{"compound": "diamond(111), with one H on each top C atom, after replacing 18.3 H per nm² by Cl", "system": "0.88 nm² cell", "method": "r2SCAN+rVV10", "remark": "a rebuilt layer, which a real surface needn't reach; this method missed its lab check on level shifts", "shift of the vacuum level from the unmodified surface, relative to the potential deep in the slab [eV]": 2.85}
{"compound": "reconstructed hydroxylated tetragonal SrTiO₃(001) with SrO termination, μ2-OH bridging two Sr plus lattice OH, after substitution of 1.7 OH/nm² by F", "system": "surface area of 1.21 nm² per cell", "method": "HSE06//r2SCAN+rVV10", "shift of the vacuum level from the unmodified surface, relative to the potential deep in the slab [eV]": 0.57}